Simulation summary

[transition-state theory on ωB97M-V//r2SCAN+rVV10] F-terminated amorphous HfO2 (6.7 F nm⁻²), reaction [C4H9S]* + Ru(tmm)(CO)3 → [C4H9S]Ru(tmm)(CO)2* + CO (Ru(tmm)(CO)3 = tricarbonyl(trimethylenemethane)ruthenium) at a full inhibitor layer of butanethiol (bound by BuSH + F* → C4H9S* + HF; 4.2 per nm²), 1.19 nm² cell, gas at 10 Pa (remark: not checked against measurements; an unconfirmed saddle; one patch of a glass that a learned potential made; the slab has a lower form; with estimated vibrations): Arrhenius activation energy of the reaction from the adsorbed state (250 °C) = 2.11 eV, log10 of the rate constant of the reaction from the adsorbed state in s⁻¹ (250 °C) = -7.7, log10 of the reverse rate constant in s⁻¹ (250 °C) = 8.2, log10 of the reaction probability per collision (250 °C) = -19.0
[transition-state theory on r2SCAN+rVV10] (111)-oriented TiN terminated by a full monolayer of NH instead of the next plane of nitrogen, reaction Mo(CO)6 → Mo(CO)5* + CO, 0.93 nm² cell, gas at 10 Pa (remark: this method missed its lab check on sticking probabilities; a lower path may exist): Arrhenius activation energy of the reaction from the adsorbed state (250 °C) = 1.27 eV, log10 of the prefactor of the reaction from the adsorbed state in s⁻¹ (250 °C) = 13.6, log10 of the rate constant of the reaction from the adsorbed state in s⁻¹ (250 °C) = 1.3, log10 of the reverse rate constant in s⁻¹ (250 °C) = 7.9, log10 of the reaction probability per collision (250 °C) = -11.6